Calculated properties

Q: What does r2SCAN, quasi-harmonic to first order give for ZnSb₄O₉ [P2/c]?
A: The r²SCAN linear thermal expansion coefficient α_c at 300 K is 0.7 ×10⁻⁶ K⁻¹.

Q: What does r2SCAN, quasi-harmonic to first order give for Cu2InBSe4 [I-42m]?
A: The r²SCAN linear thermal expansion coefficient α_c at 300 K is 12.2 ×10⁻⁶ K⁻¹.

Q: What does r2SCAN+rVV10, quasi-harmonic to first order give for Al₂GeTe [I-42d]?
A: The r²SCAN linear thermal expansion coefficient α_c at 300 K is 4.9 ×10⁻⁶ K⁻¹.

Q: What does r2SCAN+rVV10, quasi-harmonic to first order give for Nb₃Te₂ [I4/mmm]?
A: The r²SCAN linear thermal expansion coefficient α_c at 300 K is 8.0 ×10⁻⁶ K⁻¹.

Q: What does r2SCAN+rVV10, quasi-harmonic to first order give for AgAlTe₂ [I-42d]?
A: The r²SCAN linear thermal expansion coefficient α_c at 300 K is -1.9 ×10⁻⁶ K⁻¹.

Q: What does r2SCAN, quasi-harmonic to first order give for Pt₂Sc₂O₇ [Fd-3m]?
A: The r²SCAN linear thermal expansion coefficient α_c at 300 K is 7.3 ×10⁻⁶ K⁻¹.

Q: What does r2SCAN+rVV10, quasi-harmonic to first order give for ZnAl₂GeN₄ [I-42m]?
A: The r²SCAN linear thermal expansion coefficient α_c at 300 K is 3.1 ×10⁻⁶ K⁻¹.

Q: What does r2SCAN, quasi-harmonic to first order give for α-Zn2V2O7 [C2/c]?
A: The r²SCAN linear thermal expansion coefficient α_c at 300 K is 1.7 ×10⁻⁶ K⁻¹.

Q: What does r2SCAN, quasi-harmonic to first order give for chalcopyrite ZnSnP₂ [I-42d]?
A: The r²SCAN linear thermal expansion coefficient α_c at 300 K is 6.4 ×10⁻⁶ K⁻¹.